Computed values

Crystal; Space group; Case; Method; Result
Fe2Ni; Fd-3m; -; DFT (r2SCAN); "DOS within ~0.2 eV of E_F 0.597 states/eV per atom; spin polarization near E_F -50.67 %; highest spin moment of any atom 2.728 Bohr magnetons; ΔE relative to I4/mmm 275.6 meV/atom"
VGeSi; F222; -; DFT (r2SCAN); DOS within ~0.2 eV of E_F 0.555 states/eV per atom
Cu2CdZnO4; Pm; -; AM05; "DOS within ~0.2 eV of E_F 0.783 states/eV per atom; highest spin moment of any atom 0.000 Bohr magnetons"
LiAu2; P-3m1; -; DFT (r2SCAN); "DOS within ~0.2 eV of E_F 0.248 states/eV per atom; Fermi velocity averaged over the Fermi surface 12.38 10⁵ m/s"
α-NiS; P63/mmc; +1.5% uniaxial strain along [1-100], other dimensions held; DFT-LDA; "DOS within ~0.2 eV of E_F 0.617 states/eV per atom; Fermi velocity averaged over the Fermi surface 3.543 10⁵ m/s; total energy per atom referenced to zero strain 2.085 meV/atom; σ_uniaxial (tensile > 0) 3.203 GPa"
ZrN; F-43m; -; DFT-LDA; "DOS within ~0.2 eV of E_F 0.349 states/eV per atom; Fermi velocity averaged over the Fermi surface 6.640 10⁵ m/s"
Al4TeSeP2; Fmm2; under 1.5 GPa pressure; DFT (PBE); DOS within ~0.2 eV of E_F 0.318 states/eV per atom
TiCoAgAl; P4mm; -3.6% biaxial (001) strain at constant perpendicular cell length; WC; "DOS within ~0.2 eV of E_F 0.841 states/eV per atom; Fermi velocity averaged over the Fermi surface 2.554 10⁵ m/s; total energy per atom referenced to zero strain 41.28 meV/atom; average of the two in-plane principal stresses (tension taken as positive) -13.66 GPa"